{"compound": "Ba₃SeS₂", "space_group": "P3̄m1, trigonal", "system": "for T = 300 K", "method": "r²SCAN+rVV10", "lattice thermal conductivity within one 100 nm grain (a) [W/(m K)]": 3.2, "lattice thermal conductivity within one 100 nm grain (b) [W/(m K)]": 3.2, "lattice thermal conductivity within one 100 nm grain (c) [W/(m K)]": 2.9}
{"compound": "lithium permanganate", "space_group": "Cmcm, orthorhombic", "system": "for T = 300 K", "method": "r2SCAN", "lattice thermal conductivity within one 100 nm grain (a) [W/(m K)]": 2.2, "lattice thermal conductivity within one 100 nm grain (b) [W/(m K)]": 1.4, "lattice thermal conductivity within one 100 nm grain (c) [W/(m K)]": 1.1}
{"compound": "yttrium sulfide", "space_group": "Pnma, orthorhombic", "system": "for T = 600 K", "method": "r2SCAN", "lattice thermal conductivity within one 100 nm grain (a) [W/(m K)]": 1.4, "lattice thermal conductivity within one 100 nm grain (b) [W/(m K)]": 2.1, "lattice thermal conductivity within one 100 nm grain (c) [W/(m K)]": 1.4}
{"compound": "Sm3AgSiS7", "space_group": "P63", "system": "at 300 K", "method": "r2SCAN", "lattice thermal conductivity within one 100 nm grain (a) [W/(m K)]": 1.1, "lattice thermal conductivity within one 100 nm grain (b) [W/(m K)]": 1.1, "lattice thermal conductivity within one 100 nm grain (c) [W/(m K)]": 2.7}
{"compound": "Sc(TeO₃)F", "space_group": "Pnna, orthorhombic", "system": "for T = 600 K", "method": "r2SCAN", "lattice thermal conductivity within one 100 nm grain (a) [W/(m K)]": 1.6, "lattice thermal conductivity within one 100 nm grain (b) [W/(m K)]": 1.4, "lattice thermal conductivity within one 100 nm grain (c) [W/(m K)]": 1.8}
{"compound": "MgScGaO₄", "space_group": "Imma, orthorhombic", "system": "for T = 300 K", "method": "r2SCAN", "lattice thermal conductivity within one 100 nm grain (a) [W/(m K)]": 12, "lattice thermal conductivity within one 100 nm grain (b) [W/(m K)]": 13, "lattice thermal conductivity within one 100 nm grain (c) [W/(m K)]": 11}
{"compound": "Sr₃LaRhO₆", "space_group": "R3̄c, rhombohedral", "system": "for T = 600 K", "method": "r2SCAN", "lattice thermal conductivity within one 100 nm grain (a) [W/(m K)]": 1.5, "lattice thermal conductivity within one 100 nm grain (b) [W/(m K)]": 1.5, "lattice thermal conductivity within one 100 nm grain (c) [W/(m K)]": 2.3}
{"compound": "nickel carbodiimide", "space_group": "P6₃/mmc, hexagonal", "system": "for T = 600 K", "method": "r2SCAN", "lattice thermal conductivity within one 100 nm grain (a) [W/(m K)]": 6.0, "lattice thermal conductivity within one 100 nm grain (b) [W/(m K)]": 6.0, "lattice thermal conductivity within one 100 nm grain (c) [W/(m K)]": 6.7}
{"compound": "MgGa₂Te₄", "space_group": "P4̄2m, tetragonal", "system": "for T = 300 K", "method": "r²SCAN+rVV10", "lattice thermal conductivity within one 100 nm grain (a) [W/(m K)]": 4.2, "lattice thermal conductivity within one 100 nm grain (b) [W/(m K)]": 4.2, "lattice thermal conductivity within one 100 nm grain (c) [W/(m K)]": 1.9}
{"compound": "Y₂Ti₂O₅Te₂", "space_group": "I4/mmm, tetragonal", "system": "for T = 300 K", "method": "r²SCAN+rVV10", "remark": "metallic, and in good metals electrons carry most of the heat; the lattice part leaves out scattering by electrons, so may be too high", "lattice thermal conductivity within one 100 nm grain (a) [W/(m K)]": 5.8, "lattice thermal conductivity within one 100 nm grain (b) [W/(m K)]": 5.8, "lattice thermal conductivity within one 100 nm grain (c) [W/(m K)]": 0.59}
{"compound": "BeZnSi₂As₄", "space_group": "I4̄, tetragonal", "system": "for T = 300 K", "method": "r2SCAN", "lattice thermal conductivity within one 100 nm grain (a) [W/(m K)]": 11, "lattice thermal conductivity within one 100 nm grain (b) [W/(m K)]": 11, "lattice thermal conductivity within one 100 nm grain (c) [W/(m K)]": 9.0}
{"compound": "LiNdTi₂O₆", "space_group": "Pmc2₁, orthorhombic", "system": "for T = 600 K", "method": "r2SCAN", "lattice thermal conductivity within one 100 nm grain (a) [W/(m K)]": 2.4, "lattice thermal conductivity within one 100 nm grain (b) [W/(m K)]": 2.2, "lattice thermal conductivity within one 100 nm grain (c) [W/(m K)]": 2.2}
{"compound": "Sr₉Cu₂Zn₄O₁₄", "space_group": "C2/m, monoclinic", "system": "for T = 600 K", "method": "r2SCAN", "lattice thermal conductivity within one 100 nm grain (a) [W/(m K)]": 1.4, "lattice thermal conductivity within one 100 nm grain (b) [W/(m K)]": 2.1, "lattice thermal conductivity within one 100 nm grain (c) [W/(m K)]": 1.3}
{"compound": "MgGa₂Te₂Se₂", "space_group": "P1, triclinic", "system": "for T = 600 K", "method": "r²SCAN+rVV10", "lattice thermal conductivity within one 100 nm grain (a) [W/(m K)]": 1.4, "lattice thermal conductivity within one 100 nm grain (b) [W/(m K)]": 1.4, "lattice thermal conductivity within one 100 nm grain (c) [W/(m K)]": 2.0}
{"compound": "ErAsSe", "space_group": "Pnma, orthorhombic", "system": "for T = 600 K", "method": "r2SCAN", "remark": "metallic, and in good metals electrons carry most of the heat; the lattice part leaves out scattering by electrons, so may be too high", "lattice thermal conductivity within one 100 nm grain (a) [W/(m K)]": 1.0, "lattice thermal conductivity within one 100 nm grain (b) [W/(m K)]": 3.2, "lattice thermal conductivity within one 100 nm grain (c) [W/(m K)]": 2.8}
{"compound": "SnSiO₃", "space_group": "P2/c, monoclinic", "system": "for T = 600 K", "method": "r2SCAN", "lattice thermal conductivity within one 100 nm grain (a) [W/(m K)]": 0.85, "lattice thermal conductivity within one 100 nm grain (b) [W/(m K)]": 0.93, "lattice thermal conductivity within one 100 nm grain (c) [W/(m K)]": 0.92}
{"compound": "ordered Mg₀.₅Zn₀.₅Te", "space_group": "P4̄m2, tetragonal", "system": "for T = 300 K", "method": "r²SCAN+rVV10", "lattice thermal conductivity within one 100 nm grain (a) [W/(m K)]": 5.3, "lattice thermal conductivity within one 100 nm grain (b) [W/(m K)]": 5.3, "lattice thermal conductivity within one 100 nm grain (c) [W/(m K)]": 4.2}
{"compound": "Ba₂NdRuO₆", "space_group": "C2/m, monoclinic", "system": "for T = 300 K", "method": "r2SCAN", "lattice thermal conductivity within one 100 nm grain (a) [W/(m K)]": 1.9, "lattice thermal conductivity within one 100 nm grain (b) [W/(m K)]": 1.9, "lattice thermal conductivity within one 100 nm grain (c) [W/(m K)]": 2.0}
{"compound": "YCuS₂", "space_group": "P2₁2₁2₁, orthorhombic", "system": "for T = 300 K", "method": "r2SCAN", "lattice thermal conductivity within one 100 nm grain (a) [W/(m K)]": 0.90, "lattice thermal conductivity within one 100 nm grain (b) [W/(m K)]": 0.83, "lattice thermal conductivity within one 100 nm grain (c) [W/(m K)]": 0.93}
{"compound": "Ba2AlGeP", "space_group": "P21/m", "system": "at 600 K", "method": "r²SCAN+rVV10", "lattice thermal conductivity within one 100 nm grain (a) [W/(m K)]": 0.52, "lattice thermal conductivity within one 100 nm grain (b) [W/(m K)]": 1.5, "lattice thermal conductivity within one 100 nm grain (c) [W/(m K)]": 0.57}
{"compound": "Sr₂MnWO₆", "space_group": "P2₁/c, monoclinic", "system": "for T = 300 K", "method": "r²SCAN+U", "lattice thermal conductivity within one 100 nm grain (a) [W/(m K)]": 2.1, "lattice thermal conductivity within one 100 nm grain (b) [W/(m K)]": 2.0, "lattice thermal conductivity within one 100 nm grain (c) [W/(m K)]": 2.3}
{"compound": "Ca₅In₂P₆", "space_group": "Pbam, orthorhombic", "system": "for T = 300 K", "method": "r2SCAN", "lattice thermal conductivity within one 100 nm grain (a) [W/(m K)]": 1.5, "lattice thermal conductivity within one 100 nm grain (b) [W/(m K)]": 1.5, "lattice thermal conductivity within one 100 nm grain (c) [W/(m K)]": 3.0}
{"compound": "magnesium diselenite", "space_group": "Pbcn, orthorhombic", "system": "for T = 600 K", "method": "r2SCAN", "lattice thermal conductivity within one 100 nm grain (a) [W/(m K)]": 1.8, "lattice thermal conductivity within one 100 nm grain (b) [W/(m K)]": 1.3, "lattice thermal conductivity within one 100 nm grain (c) [W/(m K)]": 1.5}
{"compound": "BaYbSi4N7", "space_group": "P63mc", "system": "at 600 K", "method": "r2SCAN", "lattice thermal conductivity within one 100 nm grain (a) [W/(m K)]": 3.6, "lattice thermal conductivity within one 100 nm grain (b) [W/(m K)]": 3.6, "lattice thermal conductivity within one 100 nm grain (c) [W/(m K)]": 3.8}